monoclinic N₂STe₂Y₄ (C2/m), (110) surface plane, thickness t = 11.1 Å; DFT (PBEsol); theoretical smallest direct gap: 1.508 eV
Sn3Ge7Si2 (P3m1), Bi substituting for Sn (next to 1 Ge and 3 Sn), 1 in 9; r2SCAN meta-GGA; lattice constant a: 4.121 Å; lattice constant c: 20.75 Å; mean distance from the doped site to its 4 nearest neighbours: 2.818 Å; change in volume per atom: 0.871 %
trigonal HfN₃NbTi (P3m1); AM05 (remark: doubtful: the result may have an error that comes from the set-up or the analysis); density of states within about 0.4 eV of the Fermi level: 0.409 states/eV per atom
Ca5PdAg4 (P4/mmm); TM (remark: doubtful: it includes the strain energy of another functional's geometry); formation energy: -0.2 eV/atom
tetragonal Cu₂HfTi₃ (P4mm), (110) surface plane, thickness t = 4.2 Å; r2SCAN meta-GGA; theoretical band gap: 0.0 eV
PtPd12Bi3 (P4/mmm), neutral Pt-on-Pd antisite (site 2 of 5), 32-atom cell, from the pure elements; r²SCAN+SOC (remark: doubtful: it includes the strain energy of another functional's geometry); formation energy: 0.4 eV
tetragonal AsDyORu (P4/nmm), (100) surface plane, thickness t = 4.0 Å; DFT (PBEsol); work function: 4.4 eV
tetragonal Pd₅Zn₄Zr (P4/mmm), (101) surface plane, thickness t = 11.8 Å; SevenNet-0 (machine-learned potential); surface energy: 1.4 J/m2
tetragonal Al₂Co₃Ti₅ (P4/mmm), (110) surface plane, thickness t = 4.0 Å; BEEF-vdW; net magnetic moment: 0.1 μB/atom
monoclinic O₆Si₂W (C2/c), point defect Fe_W, 1-in-4 replacement; PBEsol+U; theoretical gap between filled and empty levels: 0.000 eV
monoclinic AlLaZn (C2/m), point defect Cᵢ⁰, 24-atom supercell; r2SCAN meta-GGA; density of states within about 0.4 eV of the Fermi level: 0.465 states/eV per atom
NaBe4As3 (P4/mmm), neutral H interstitial, 64-atom cell, from the pure elements; r2SCAN meta-GGA; formation energy: 2.4 eV
rhombohedral AlAu₂Ca (R3̄m), (112̄0) surface plane, thickness t = 4.5 Å; HSE06 hybrid DFT (remark: doubtful); density of states within about 0.2 eV of the Fermi level: 0.277 states/eV per atom
orthorhombic GaH₂K (Cmcm), (001) surface plane, thickness t = 18.0 Å; r2SCAN meta-GGA; surface energy: 0.7 J/m2
HgSnBi2 (Fm-3m), (110) surface, 13.5 Å film; DFT (PBEsol); surface energy: 0.3 J/m2
trigonal Mg₂O₄Si (P3̄m1), point defect Re_Mg (site 1 of 2), 1-in-8 replacement; rMGGAC; net spin moment of the cell: 1.007 μB; largest spin moment on one atom: 0.817 μB
Cs2InCrBr6 (Fm-3m), neutral Br vacancy, 30-atom cell, from the pure elements; MACE-MPA-0 (machine-learned potential) (remark: not the ground state); formation energy: 1.5 eV
tetragonal Bi₄Ni (P4/nbm), (100) surface plane, thickness t = 13.0 Å; SevenNet-0 (machine-learned potential); surface energy: 0.3 J/m2
orthorhombic F₅HHfK₂ (Amm2); SevenNet-l3i5 (machine-learned potential); shear modulus (Hill average): 22.69 GPa; Young's modulus (Hill average): 58.61 GPa; highest zone-centre vibration of the computed cell: 1364 cm⁻¹; Poisson's ratio (Hill average): 0.291; longitudinal speed of sound in a polycrystal: 4.115 km/s; transverse speed of sound in a polycrystal: 2.233 km/s
orthorhombic Cu₂YZn (Pnma), (100) surface plane, thickness t = 10.2 Å; r2SCAN meta-GGA; mean distance to the nearest neighbour: 2.542 Å; distance between the film's outermost nuclei: 9.246 Å; shortest distance between two atoms: 2.436 Å
cubic Cu₄InLa (F4̄3m), point defect K_La, 1-in-4 replacement; DFT (PBEsol); substitution energy: 2.6 eV
trigonal I₂La₂Pb (P3̄m1), sheet, layer count 2; r²SCAN+rVV10; mean electron effective mass: 0.29 m_e
tetragonal InMnTi₂ (P4/mmm), (110) surface plane, thickness t = 8.5 Å; r2SCAN meta-GGA; density of states within about 0.2 eV of the Fermi level: 0.631 states/eV per atom
orthorhombic C₂Nb₄Si (Cmcm); r²SCAN+SOC; density of states within about 0.4 eV of the Fermi level: 0.388 states/eV per atom